Relaxed structures from a DFT study of these cases:
- MoCl5 adsorbed on a full inhibitor layer of butanethiol (bound by BuSH + OH* → C4H9S* + H2O; 3.8 per nm²) on a disordered RuO2 layer on Ru(0001), with 3.8 OH per nm² (a model of ruthenium's native oxide)
- the reaction [C4H9S]* + MoCl5 → Cl* + [C4H9S]MoCl4 at a full inhibitor layer of butanethiol (bound by BuSH + OH* → C4H9S* + H2O; 3.8 per nm²) on a disordered RuO2 layer on Ru(0001), with 3.8 OH per nm² (a model of ruthenium's native oxide)
- MoCl5 adsorbed on a full inhibitor layer of butanethiol (bound by BuSH + OH* → C4H9S* + H2O; 3.8 per nm²), less one molecule per cell, on a disordered RuO2 layer on Ru(0001), with 3.8 OH per nm² (a model of ruthenium's native oxide)
- the reaction MoCl5 → MoCl4* + Cl* at a full inhibitor layer of butanethiol (bound by BuSH + OH* → C4H9S* + H2O; 3.8 per nm²), less one molecule per cell, on a disordered RuO2 layer on Ru(0001), with 3.8 OH per nm² (a model of ruthenium's native oxide)
- the reaction [C4H9S]* + MoCl5 → Cl* + [C4H9S]MoCl4 at a full inhibitor layer of butanethiol (bound by BuSH + OH* → C4H9S* + H2O; 3.8 per nm²), less one molecule per cell, on a disordered RuO2 layer on Ru(0001), with 3.8 OH per nm² (a model of ruthenium's native oxide)

They can include metastable forms and reference structures, such as a clean host or a free molecule. Learned potentials proposed many of the starting structures, and made any amorphous part.

A slab (C24Cl5H54MoO29Ru91S6, net moment 1.1 μB), relaxed in r2SCAN+rVV10 with the first 25 atoms held:
210
Lattice="13.485 0 0 -6.7425 11.6784 0 0 0 27.5" pbc="T T F"
Ru 1.348 0.779 6
Ru 4.045 0.779 6
Ru 6.742 0.779 6
Ru 9.439 0.779 6
Ru 12.136 0.779 6
Ru 0 3.114 6
Ru 2.697 3.114 6
Ru 5.394 3.114 6
Ru 8.091 3.114 6
Ru 10.788 3.114 6
Ru -1.349 5.45 6
Ru 1.348 5.45 6
Ru 4.045 5.45 6
Ru 6.742 5.45 6
Ru 9.439 5.45 6
Ru -2.697 7.786 6
Ru 0 7.786 6
Ru 2.697 7.786 6
Ru 5.394 7.786 6
Ru 8.091 7.786 6
Ru -4.046 10.121 6
Ru -1.349 10.121 6
Ru 1.348 10.121 6
Ru 4.045 10.121 6
Ru 6.742 10.121 6
Ru 5.39 1.559 8.033
Ru 1.343 3.902 8.031
Ru 6.743 3.871 8.036
Ru 9.421 3.874 8.021
Ru -2.673 6.23 8.011
Ru -0.017 6.244 8.035
Ru 5.393 6.23 8.047
Ru 8.085 6.252 8.022
Ru -4.049 8.548 8.041
Ru -1.345 8.571 8.048
Ru 1.352 8.569 8.038
Ru 6.743 8.562 8.026
Ru -5.373 10.919 8.034
Ru -2.705 10.892 8.041
Ru 0.001 1.547 8.059
Ru 8.092 1.535 8.083
Ru 10.777 1.525 8.088
Ru 2.686 1.567 8.075
Ru -1.359 3.896 8.053
Ru 4.046 3.9 8.056
Ru 2.722 6.238 8.052
Ru 4.072 8.594 8.082
Ru -0.009 10.899 8.078
Ru 2.712 10.885 8.096
Ru 5.39 10.913 8.068
Ru 6.775 5.396 10.046
Ru 9.439 5.432 9.988
Ru 1.34 5.527 10.043
Ru 6.835 10.221 10.05
Ru 6.666 0.763 10.145
Ru 4.048 0.871 10.144
Ru 8.12 3.036 10.124
Ru 5.375 3.092 10.105
Ru 10.737 3.088 10.064
Ru -0.028 3.175 10.068
Ru 2.611 3.165 10.149
Ru 4.088 5.476 10.147
Ru -2.699 7.727 10.082
Ru -0.019 7.792 10.117
Ru 2.76 7.799 10.109
Ru 8.154 7.776 10.145
Ru -3.983 10.048 10.106
Ru 1.314 0.834 10.153
Ru 12.175 0.843 10.187
Ru 9.411 0.851 10.246
Ru -1.299 5.452 10.183
Ru 5.408 7.703 10.167
Ru 1.241 10.02 10.158
Ru -1.318 10.123 10.166
Ru 4.245 10.072 10.294
O 2.577 10.737 11.413
O -0.682 4.245 11.731
O -2.831 9.806 11.846
O 8.857 2.126 11.876
O 9.511 5.077 11.866
O 4.024 1.367 12.033
O 6.805 5.074 11.971
O 1.205 5.998 12.037
O 6.504 0.599 12.105
O 12.055 1.181 12.147
O 2.216 3.425 12.084
O 5.55 7.485 12.133
O 2.933 7.977 12.077
O 1.323 0.994 12.182
O 8.388 7.591 12.197
Ru 6.808 8.946 12.229
O 5.076 9.996 12.231
Ru 4.113 3.308 12.345
O 4.12 5.335 12.32
Ru -3.89 11.522 12.343
Ru 6.51 11.388 12.412
Ru -3.042 7.93 12.636
Ru -2.178 5.409 12.703
Ru -0.28 7.403 12.655
Ru 1.638 9.349 12.697
Ru -0.903 10.456 12.824
Ru 7.092 2.308 12.9
O -5.377 10.242 12.86
Ru 8.199 5.74 13.141
Ru 0.847 4.443 13.163
O 10.9 3.595 13.322
Ru 2.667 6.444 13.343
Ru 5.767 6.053 13.377
O 5.5 3.12 13.534
O -1.461 8.613 13.542
O 8.111 3.89 13.8
O -0.573 5.767 13.778
O -3.44 6.401 13.819
O 1.221 7.791 13.834
O 0.622 10.45 13.811
Ru 9.465 2.455 14.046
O 0.013 3.005 14.001
Ru 11.875 2.032 14.058
O 10.383 0.787 14.219
S -2.584 11.411 14.278
O 7.224 6.542 14.54
S -0.126 0.294 14.726
S 4.379 7.342 14.728
S 2.463 4.583 14.773
H -4.338 9.921 14.943
S 7.524 1.435 14.975
H 4.959 10.295 15.159
H -2.742 9.273 15.378
C -3.364 10.169 15.373
H -2.303 5.017 15.479
H 6.794 3.608 15.715
C 5.788 10.711 15.73
H 4.75 2.229 15.84
H 6.546 9.932 15.877
S 10.72 2.707 16.011
Cl 2.633 9.659 16.102
C 6.829 2.62 16.177
H 8.802 4.951 16.195
H -0.119 5.793 16.15
H 4.494 5.549 16.307
H 1.103 3.659 16.398
C 10.881 4.477 16.375
C 1.658 4.606 16.408
C 4.26 6.613 16.4
Cl -0.472 9.332 16.621
C 5.467 2.147 16.661
H 1.252 6.719 16.696
H 3.209 6.725 16.661
H 7.077 7.572 16.661
H -4.159 11.64 16.734
C 0.75 5.753 16.81
C -3.503 10.761 16.77
H 11.148 0.201 16.86
H 5.529 1.086 16.925
H 7.551 2.635 16.993
C 9.584 5.031 16.957
H -1.786 4.526 17.098
H 2.483 4.493 17.118
H 9.733 6.106 17.12
H -2.526 11.101 17.121
C 5.303 11.29 17.054
H -0.114 1.304 17.219
H 6.778 5.954 17.223
C 6.595 7.007 17.463
C 5.098 7.27 17.48
H 4.891 8.344 17.494
H -5.055 9.436 17.458
H 5.039 4.002 17.684
H -3.424 8.833 17.703
H 4.971 10.453 17.677
C 13.06 0.442 17.824
C -4.045 9.736 17.759
C 4.972 2.925 17.883
H 3.907 2.702 18.014
Mo 1.211 10.005 17.964
H -6.263 11.528 17.993
Cl 8.664 0.467 18.141
H 9.073 3.28 18.104
H -1.565 6.584 18.151
C 9.131 4.362 18.255
C 0.336 5.536 18.269
H -0.057 4.515 18.375
H 4.693 6.887 18.425
H 8.112 4.692 18.475
C -0.681 6.537 18.791
H 8.297 7.244 18.806
C 7.211 7.35 18.812
H -0.267 7.54 18.843
H 1.233 5.569 18.899
H 11.611 1.554 18.987
H 6.776 2.825 19.106
H 6.983 8.382 19.094
C 12.496 0.932 19.151
C 5.713 2.588 19.171
Cl 2.367 8.494 19.18
C -4.04 10.265 19.186
H -2.448 4.277 19.309
H -4.644 11.171 19.28
H 5.633 1.523 19.397
C 10.016 4.634 19.462
H -3.022 10.508 19.495
H 6.814 6.703 19.598
H -0.258 1.521 19.708
H 10.068 5.702 19.683
Cl -0.295 10.353 19.742
H 12.19 0.094 19.781
H -1.006 6.271 19.798
H -4.435 9.527 19.887
H 5.303 3.146 20.015
H 9.625 4.126 20.346

A slab (C24Cl5H54MoO29Ru91S6), relaxed in r2SCAN+rVV10 with the first 25 atoms held:
210
Lattice="13.485 0 0 -6.7425 11.6784 0 0 0 27.5" pbc="T T F"
Ru 1.348 0.779 6
Ru 4.045 0.779 6
Ru 6.742 0.779 6
Ru 9.439 0.779 6
Ru 12.136 0.779 6
Ru 0 3.114 6
Ru 2.697 3.114 6
Ru 5.394 3.114 6
Ru 8.091 3.114 6
Ru 10.788 3.114 6
Ru -1.349 5.45 6
Ru 1.348 5.45 6
Ru 4.045 5.45 6
Ru 6.742 5.45 6
Ru 9.439 5.45 6
Ru -2.697 7.786 6
Ru 0 7.786 6
Ru 2.697 7.786 6
Ru 5.394 7.786 6
Ru 8.091 7.786 6
Ru -4.046 10.121 6
Ru -1.349 10.121 6
Ru 1.348 10.121 6
Ru 4.045 10.121 6
Ru 6.742 10.121 6
Ru 5.385 1.56 8.045
Ru 1.345 3.897 8.029
Ru 6.74 3.864 8.028
Ru 9.419 3.867 8.024
Ru -2.67 6.232 8.003
Ru -0.015 6.244 8.024
Ru 2.723 6.245 8.045
Ru 5.387 6.238 8.042
Ru 8.089 6.255 8.012
Ru -4.047 8.55 8.041
Ru -1.347 8.566 8.041
Ru 1.357 8.577 8.046
Ru 6.739 8.56 8.03
Ru -5.373 10.919 8.032
Ru -2.706 10.9 8.036
Ru 0 1.545 8.056
Ru 8.093 1.536 8.088
Ru 10.772 1.527 8.097
Ru 2.684 1.568 8.08
Ru -1.362 3.894 8.053
Ru 4.042 3.902 8.065
Ru 4.076 8.593 8.094
Ru 0 10.901 8.083
Ru 2.715 10.888 8.086
Ru 5.39 10.909 8.073
Ru 6.778 5.396 10.012
Ru 9.445 5.434 9.972
Ru 1.344 5.523 10.026
Ru 6.656 0.761 10.149
Ru 5.388 3.093 10.12
Ru 10.74 3.087 10.078
Ru -0.027 3.17 10.067
Ru 4.08 5.476 10.137
Ru -2.703 7.723 10.081
Ru -0.014 7.8 10.109
Ru 2.757 7.798 10.122
Ru 8.153 7.778 10.137
Ru -3.967 10.051 10.102
Ru -1.319 10.131 10.13
Ru 6.839 10.212 10.056
Ru 1.31 0.831 10.15
Ru 12.171 0.835 10.182
Ru 4.036 0.865 10.152
Ru 8.103 3.02 10.151
Ru 2.614 3.176 10.153
Ru -1.298 5.454 10.163
Ru 5.409 7.692 10.202
Ru 1.246 10.024 10.186
Ru 9.401 0.841 10.261
Ru 4.243 10.066 10.308
O 2.591 10.755 11.421
O -0.659 4.254 11.71
O 9.513 5.094 11.841
O 8.748 2.087 11.918
O 6.874 5.001 11.915
O -2.918 9.792 11.871
O 1.182 5.992 12.007
O 6.428 0.648 12.093
O 12.013 1.124 12.15
O 3.997 1.349 12.067
O 2.262 3.383 12.111
O 2.909 7.965 12.088
O 1.291 0.97 12.181
O 5.601 7.412 12.174
O 8.37 7.573 12.197
Ru 6.792 8.919 12.233
O 5.068 9.954 12.229
O 4.077 5.289 12.283
Ru 4.161 3.252 12.402
Ru 6.494 11.352 12.426
Ru -3.921 11.51 12.374
Ru -0.317 7.409 12.604
Ru -3.081 7.916 12.628
Ru -2.177 5.404 12.671
Ru 1.628 9.353 12.785
Ru -0.996 10.468 12.772
Ru 6.949 2.458 12.851
O -5.401 10.209 12.888
O 10.904 3.517 13.111
Ru 8.2 5.729 13.129
Ru 0.841 4.452 13.159
Ru 5.75 5.837 13.331
Ru 2.619 6.398 13.322
O -1.494 8.601 13.509
O 5.522 3.597 13.653
O 8.133 3.883 13.748
O -0.583 5.754 13.751
O -3.446 6.373 13.806
O 1.158 7.76 13.814
O 0.447 10.422 13.826
O 0.032 2.974 13.947
Ru 11.877 2.035 13.995
Ru 9.479 2.463 13.974
O 10.413 0.831 14.3
S -2.616 11.368 14.313
O 7.181 6.423 14.53
S -0.086 0.32 14.733
S 4.403 7.163 14.658
Cl 2.918 9.819 14.692
S 7.496 1.452 14.853
S 2.34 4.661 14.87
H -4.226 9.694 14.919
H 5.168 10.164 15.1
H -2.111 5.048 15.289
H -2.572 9.201 15.347
C -3.285 10.027 15.368
C 5.883 10.695 15.727
H 6.964 3.595 15.81
H -0.155 6.401 15.835
H 4.837 2.301 15.879
S 10.743 2.817 15.939
H 6.707 10.018 15.98
H 8.965 5.132 16.118
H 1.356 7.196 16.137
C 6.943 2.569 16.185
C -2.442 4.584 16.213
C 1.412 5.049 16.404
C 4.291 6.649 16.396
H 0.706 4.214 16.49
H 4.427 5.568 16.461
C 0.71 6.392 16.501
H 11.133 0.223 16.657
C 5.567 2.16 16.683
H 3.274 6.895 16.706
C 9.818 5.274 16.791
H -3.469 6.353 16.792
C -3.5 10.524 16.792
H -4.113 11.432 16.789
H 5.566 1.089 16.919
H -1.609 4.613 16.924
H 7.698 2.468 16.973
H 6.302 7.121 17.027
H 5.189 8.478 17.02
C 5.211 11.252 16.971
H 2.151 4.931 17.203
H -2.532 10.795 17.229
C 5.275 7.416 17.263
H -5.191 9.288 17.312
H -0.122 1.147 17.376
H -1.486 7.83 17.398
Cl 1.624 11.229 17.393
H -3.645 8.5 17.515
H 4.739 10.419 17.507
H 3.015 2.666 17.553
H -0.036 8.81 17.557
H 5.163 4.019 17.686
C -4.164 9.453 17.657
C 12.887 0.319 17.914
C 5.133 2.947 17.913
C 0.278 6.7 17.932
C -0.574 7.961 17.987
H 7.36 5.261 18.089
H 9.333 3.72 18.198
C 9.47 4.806 18.197
H -6.53 11.327 18.224
H -0.285 5.854 18.348
C 3.734 2.551 18.369
H 1.164 6.815 18.568
H 3.711 1.503 18.678
H 5.851 2.792 18.727
C 8.219 5.482 18.729
H 8.347 6.568 18.741
C 4.969 7.222 18.746
H 11.367 1.554 18.829
H 10.319 5.004 18.864
H 3.902 7.413 18.913
H 5.142 6.177 19.029
H -0.865 8.216 19.008
C 12.152 0.856 19.133
C -4.153 9.819 19.135
H 3.395 3.157 19.212
H -4.614 10.795 19.306
H 5.594 9.193 19.394
H 6.857 7.969 19.5
H -3.129 9.868 19.508
C 5.789 8.145 19.636
Mo 1.323 11.454 19.58
H 11.677 0.047 19.696
H 7.976 5.159 19.743
H -4.691 9.086 19.737
H -0.662 1.382 19.815
Cl -0.876 11.359 20.007
Cl 8.715 1.8 20.299
Cl 2.409 9.797 20.634
H 5.557 7.998 20.692

A slab (C24Cl5H54MoO29Ru91S6, net moment 3 μB), relaxed in r2SCAN+rVV10 with the first 25 atoms held:
210
Lattice="13.485 0 0 -6.7425 11.6784 0 0 0 27.5" pbc="T T F"
Ru 1.348 0.779 6
Ru 4.045 0.779 6
Ru 6.742 0.779 6
Ru 9.439 0.779 6
Ru 12.136 0.779 6
Ru 0 3.114 6
Ru 2.697 3.114 6
Ru 5.394 3.114 6
Ru 8.091 3.114 6
Ru 10.788 3.114 6
Ru -1.349 5.45 6
Ru 1.348 5.45 6
Ru 4.045 5.45 6
Ru 6.742 5.45 6
Ru 9.439 5.45 6
Ru -2.697 7.786 6
Ru 0 7.786 6
Ru 2.697 7.786 6
Ru 5.394 7.786 6
Ru 8.091 7.786 6
Ru -4.046 10.121 6
Ru -1.349 10.121 6
Ru 1.348 10.121 6
Ru 4.045 10.121 6
Ru 6.742 10.121 6
Ru 5.393 1.552 8.029
Ru 1.342 3.897 8.038
Ru 6.738 3.874 8.016
Ru 9.418 3.883 8.022
Ru -2.665 6.22 8.022
Ru -0.021 6.238 8.046
Ru 5.393 6.233 8.043
Ru 8.094 6.253 8.021
Ru -4.041 8.553 8.032
Ru -1.336 8.572 8.043
Ru 1.356 8.568 8.036
Ru 6.745 8.564 8.026
Ru -5.371 10.92 8.045
Ru -2.707 10.888 8.042
Ru -0.003 1.542 8.07
Ru 8.087 1.53 8.076
Ru 10.783 1.531 8.081
Ru 2.686 1.565 8.073
Ru -1.358 3.903 8.061
Ru 4.043 3.896 8.06
Ru 2.724 6.235 8.054
Ru 4.073 8.589 8.08
Ru -0.012 10.894 8.073
Ru 2.705 10.884 8.082
Ru 5.383 10.927 8.062
Ru 6.786 5.401 10.024
Ru 9.457 5.426 10.012
Ru 1.348 5.514 10.047
Ru 6.812 10.229 10.034
Ru 4.054 0.863 10.147
Ru 8.102 3.026 10.104
Ru 5.383 3.088 10.085
Ru 10.719 3.086 10.066
Ru -0.035 3.17 10.077
Ru 4.098 5.468 10.146
Ru -2.682 7.731 10.069
Ru -0.001 7.792 10.119
Ru 2.769 7.788 10.116
Ru 8.179 7.78 10.125
Ru -3.995 10.066 10.103
Ru 1.303 0.828 10.176
Ru 6.682 0.759 10.156
Ru 12.158 0.845 10.222
Ru 9.414 0.86 10.231
Ru 2.607 3.149 10.158
Ru 5.418 7.697 10.165
Ru 1.243 10.023 10.15
Ru -1.322 10.111 10.182
Ru -1.289 5.467 10.283
Ru 4.233 10.073 10.264
O 2.58 10.724 11.413
O 8.904 2.212 11.781
O -0.719 4.148 11.763
O -2.721 9.83 11.829
O 9.578 4.993 11.895
O 6.86 5.107 11.938
O 4.073 1.344 12.03
O 1.23 5.909 12.041
O 6.639 0.629 12.14
O 2.263 3.374 12.101
O 5.582 7.501 12.141
O 2.973 7.918 12.082
O 5.093 9.978 12.132
O 1.305 0.988 12.23
O 11.912 1.163 12.23
O 8.476 7.66 12.153
Ru 6.855 8.956 12.197
Ru 4.163 3.284 12.321
O 4.162 5.303 12.328
Ru -3.891 11.512 12.33
Ru 6.493 11.419 12.393
Ru -0.239 7.305 12.63
Ru -2.937 7.925 12.595
Ru 1.664 9.275 12.655
Ru -2.159 5.279 12.821
Ru -0.811 10.461 12.803
O -5.385 10.288 12.869
Ru 7.272 2.308 12.953
Ru 8.25 5.817 13.08
Ru 0.875 4.372 13.205
Ru 5.823 6.044 13.349
O 5.607 3.13 13.419
Ru 2.694 6.368 13.354
O -1.363 8.597 13.497
O 10.943 3.683 13.845
O -0.526 5.687 13.838
O -3.417 6.444 13.782
O 1.25 7.735 13.828
O 0.719 10.416 13.804
O 0.149 2.84 13.862
O 8.035 4.048 13.861
Ru 12.032 1.955 14.128
S -2.497 11.39 14.22
H 4.485 9.6 14.309
H 3.559 11.113 14.352
O 7.272 6.67 14.455
O 10.292 1.489 14.625
H -3.755 9.364 14.617
S 5.921 11.434 14.653
Ru 9.182 2.894 14.786
S 4.409 7.157 14.801
C 4.346 10.539 14.844
S 2.338 4.667 14.911
S 7.342 1.612 15.17
C -3.26 10.104 15.26
H -2.81 5.69 15.485
H -4.849 11.516 15.63
H 5.843 3.42 15.677
H 2.562 8.807 15.841
H -2.458 9.601 15.801
H 0.354 5.189 16.131
H 7.615 9.348 16.072
H 4.653 5.242 16.242
H 1.908 10.378 16.238
C -4.265 10.774 16.188
H 4.269 1.752 16.343
C 6.255 2.598 16.265
H -1.51 7.765 16.343
C 4.056 10.299 16.313
C 1.413 5.32 16.357
C 4.575 6.318 16.419
H 1.609 6.396 16.39
Cl -1.15 2.383 16.522
C -2.711 5.369 16.515
C 2.684 9.66 16.52
H -1.739 4.899 16.65
H 6.678 6.761 16.617
H 4.835 9.65 16.725
S 9.533 4.055 16.77
C -5.229 9.792 16.844
C 5.183 1.751 16.945
H 4.102 11.237 16.872
H 5.519 0.708 17.006
H 6.943 3.004 17.009
H 3.65 6.507 16.964
H -3.72 11.329 16.957
C 5.765 6.835 17.213
H -3.804 7.099 17.151
H -4.673 8.963 17.292
C -1.675 7.451 17.381
H 5.617 7.895 17.44
H 2.876 4.256 17.539
C -2.907 6.548 17.45
H 6.884 11.343 17.49
C 1.839 4.596 17.632
H -0.799 6.853 17.653
H 1.228 3.697 17.755
Cl 8.813 1.059 17.873
C 7.422 10.489 17.908
C 2.492 9.213 17.962
H 1.525 8.724 18.107
H -2.652 9.258 18.108
H -0.891 9.302 18.213
H 4.624 3.312 18.322
H 6.175 5.012 18.278
H 3.273 8.506 18.261
C -1.765 8.654 18.312
C 4.895 2.252 18.358
H 6.684 9.819 18.354
H 2.842 1.558 18.499
Mo 10.506 2.59 18.526
C 5.931 6.053 18.514
H -3.052 6.212 18.48
H 2.546 10.065 18.642
H -5.429 10.865 18.715
H 2.367 6.357 18.752
H 5.82 2.193 18.944
C 1.727 5.476 18.874
H 7.978 6.659 18.872
C 3.788 1.463 19.04
H 0.704 5.85 18.968
H 4.042 0.4 19.091
H 4.979 6.033 19.059
Cl -1.403 4.172 19.265
Cl 11.707 0.847 19.373
C 7.022 6.641 19.399
H -1.826 8.331 19.354
H 6.78 7.665 19.693
H 3.62 1.811 20.06
H 3.147 4.366 20.079
C 2.115 4.722 20.137
Cl 9.116 3.315 20.162
H 1.467 3.856 20.283
H 7.157 6.051 20.306
H 2.029 5.358 21.019

A slab (C20ClH45O29Ru91S5, net moment 2.6 μB), relaxed in r2SCAN+rVV10 with the first 25 atoms held:
191
Lattice="13.485 0 0 -6.7425 11.6784 0 0 0 27.5" pbc="T T F"
Ru 1.348 0.779 6
Ru 4.045 0.779 6
Ru 6.742 0.779 6
Ru 9.439 0.779 6
Ru 12.136 0.779 6
Ru 0 3.114 6
Ru 2.697 3.114 6
Ru 5.394 3.114 6
Ru 8.091 3.114 6
Ru 10.788 3.114 6
Ru -1.349 5.45 6
Ru 1.348 5.45 6
Ru 4.045 5.45 6
Ru 6.742 5.45 6
Ru 9.439 5.45 6
Ru -2.697 7.786 6
Ru 0 7.786 6
Ru 2.697 7.786 6
Ru 5.394 7.786 6
Ru 8.091 7.786 6
Ru -4.046 10.121 6
Ru -1.349 10.121 6
Ru 1.348 10.121 6
Ru 4.045 10.121 6
Ru 6.742 10.121 6
Ru 5.387 1.56 8.034
Ru 1.341 3.903 8.029
Ru 6.743 3.868 8.045
Ru 9.426 3.865 8.03
Ru -2.676 6.231 8.006
Ru -0.015 6.248 8.03
Ru 5.391 6.228 8.047
Ru 8.084 6.249 8.024
Ru -4.047 8.55 8.04
Ru -1.345 8.57 8.046
Ru 1.353 8.568 8.036
Ru 6.747 8.56 8.02
Ru -5.371 10.919 8.039
Ru -2.707 10.892 8.041
Ru 0.007 1.54 8.061
Ru 8.091 1.538 8.084
Ru 10.774 1.535 8.096
Ru 2.679 1.561 8.073
Ru -1.365 3.891 8.056
Ru 4.044 3.901 8.057
Ru 2.725 6.239 8.054
Ru 4.069 8.594 8.08
Ru -0.01 10.9 8.074
Ru 2.713 10.887 8.103
Ru 5.389 10.912 8.066
Ru 9.435 5.434 9.985
Ru 1.34 5.524 10.035
Ru 6.831 10.203 10.04
Ru 6.656 0.763 10.142
Ru 4.04 0.878 10.146
Ru 8.112 3.041 10.135
Ru 5.378 3.094 10.113
Ru 10.744 3.088 10.103
Ru -0.021 3.174 10.067
Ru 2.603 3.166 10.129
Ru 6.769 5.406 10.051
Ru -2.695 7.729 10.078
Ru -0.02 7.794 10.117
Ru 2.761 7.797 10.112
Ru 8.158 7.784 10.143
Ru -3.979 10.049 10.113
Ru 1.241 10.022 10.147
Ru 1.312 0.826 10.187
Ru 9.403 0.842 10.246
Ru 12.168 0.832 10.166
Ru -1.302 5.451 10.16
Ru 4.086 5.477 10.15
Ru 5.414 7.712 10.155
Ru -1.317 10.117 10.157
Ru 4.251 10.07 10.29
O 2.579 10.725 11.41
O -0.632 4.289 11.7
O 8.723 2.05 11.912
O 9.463 5.162 11.862
O -2.786 9.8 11.852
O 4.025 1.385 12.036
O 6.771 5.152 11.984
O 1.203 5.995 12.036
O 6.451 0.586 12.1
O 12.09 1.109 12.136
O 2.251 3.433 12.089
O 5.538 7.524 12.124
O 2.942 7.962 12.086
O 1.363 0.994 12.232
O 8.413 7.613 12.211
Ru 6.836 8.952 12.235
O 5.116 10.012 12.213
O 4.119 5.344 12.347
Ru 4.134 3.321 12.354
Ru 6.594 11.366 12.421
Ru -3.845 11.518 12.361
Ru -3.018 7.921 12.648
Ru -2.19 5.405 12.676
Ru -0.296 7.387 12.655
Ru 1.633 9.32 12.664
O 10.849 3.432 12.791
Ru -0.88 10.444 12.818
Ru 6.939 2.345 12.876
O -5.32 10.223 12.903
Ru 0.847 4.443 13.156
Ru 8.176 5.792 13.159
Ru 5.75 6.117 13.388
Ru 2.635 6.422 13.356
O -1.45 8.608 13.569
O 5.404 3.156 13.67
O 8.055 3.925 13.723
Ru 11.809 2.026 13.838
Ru 9.396 2.499 13.812
O -0.6 5.725 13.766
O -3.432 6.373 13.826
O 1.21 7.785 13.847
O 0.655 10.419 13.819
O -0.053 2.976 13.875
O 10.3 0.855 14.065
S -2.476 11.422 14.27
H 4.454 10.429 14.503
O 7.196 6.566 14.585
S 4.313 7.359 14.747
S 13.072 0.188 14.775
H -3.854 9.52 14.818
S 7.557 1.444 14.914
S 2.284 4.717 14.927
C 5.114 10.639 15.344
C -3.184 10.17 15.39
H 5.692 9.734 15.548
Cl 10.672 3.18 15.734
H 2.441 10.497 15.714
H 6.823 3.572 15.77
H -2.363 9.564 15.778
H 0.326 5.747 15.852
H 2.203 0.037 16.017
H 4.934 1.934 16.09
C 6.976 2.585 16.211
H 0.236 3.25 16.266
C 1.157 5.19 16.288
H 4.66 5.568 16.306
C 4.45 6.635 16.416
H 10.852 0.491 16.474
C -3.945 10.918 16.475
H 6.443 7.423 16.63
H 7.896 9.545 16.58
C 4.316 11.099 16.56
C 2.98 10.364 16.658
C 5.717 2.015 16.85
H 3.147 9.287 16.769
H 7.797 2.651 16.932
H 3.48 6.743 16.903
C 0.699 3.922 16.995
H 1.707 5.847 16.967
H -3.231 11.404 17.147
H 5.923 0.995 17.197
C 5.534 7.33 17.23
C -4.885 10.022 17.271
H 1.572 3.397 17.399
H 5.205 8.344 17.486
H 4.901 10.96 17.475
H 4.899 3.835 17.642
H 8.681 0.274 17.691
H -1.162 4.724 17.707
H -4.32 9.21 17.743
H 1.158 10.374 17.84
C 2.125 10.88 17.806
H -6.19 11.646 17.846
H 3.229 1.981 18.048
C 5.212 2.856 18.016
H -1.192 2.242 18.108
C -0.289 4.21 18.12
H 6.31 5.595 18.218
C -5.641 10.827 18.319
C 5.846 6.544 18.502
C 4.048 2.192 18.74
H 6.03 3.043 18.722
C -0.723 2.928 18.819
H 0.167 4.896 18.844
H 2.618 10.734 18.772
H 7.692 7.586 18.945
H 7.129 10.212 18.866
H 4.913 6.288 19.018
H -4.953 11.268 19.046
H 4.355 1.242 19.184
H 0.134 2.414 19.261
C 6.766 7.301 19.448
H 3.658 2.825 19.54
H -1.443 3.128 19.614
H 6.288 8.214 19.811
H 7.029 6.695 20.317
